DFT results

We ran r2SCAN+rVV10 with HSE06 band edges on the magnesium self-interstitial (Mg<sub>i</sub>) in trigonal SrMg<sub>2</sub>Bi<sub>2</sub> in P-3m1, #164 (defect formation energy minimized over growth conditions) (remark: further charges may be stable) and found that its defect formation energy with E<sub>F</sub> halfway between the VBM and CBM is 0.86 eV.
When the (110) surface plane of orthorhombic Ca<sub>2</sub>SbF in Cmce, #64 (terminated by Sb over Ca) is calculated with r2SCAN+rVV10, the Sb surface-atom displacement along the outward normal, referenced to the slab center is 0.06 Å.
When a vacant bismuth site (VBi) in orthorhombic Bi<sub>2</sub>Se<sub>2</sub>S in Pnma, #62 (Wyckoff 4c, x = 0.01, y = 0.25, z = 0.17, in the chemical potential limit that most favors the defect) is calculated with r2SCAN+rVV10 with HSE06 band edges, the charge-state +3 formation energy (E<sub>F</sub> at the VB maximum) is -0.35 eV, the charge-state +2 formation energy (E<sub>F</sub> at the VB maximum) is 0.24 eV, the charge-state +1 formation energy (E<sub>F</sub> at the VB maximum) is 0.49 eV, the charge-state 0 formation energy (E<sub>F</sub> at the VB maximum) is 1.81 eV, the charge-state -1 formation energy (E<sub>F</sub> at the VB maximum) is 2.16 eV and the charge-state -3 formation energy (E<sub>F</sub> at the VB maximum) is 3.46 eV.
When the arsenic self-interstitial (As<sub>i</sub>) in orthorhombic Ga<sub>5</sub>As<sub>3</sub>S<sub>3</sub> in Pmm2, #25 (defect formation energy minimized over growth conditions) is calculated with r2SCAN with HSE06 band edges, the charge-state -1 formation energy (E<sub>F</sub> at the VB maximum) is 3.23 eV.